Calculated properties

HSE06 (CP2K, on a learned potential's structure, auxiliary basis: admm-tz2p) gives the Si⁰–Si²⁺–O pathway for silicon migration (entry 28, Si–Si distance of 2.46 Å and Si–O–Si angle of 136°) in model A of the interface between (111) silicon and SiO2 at -2.0% strain a formation energy (reference: atom in c-Si) of 2.66 eV.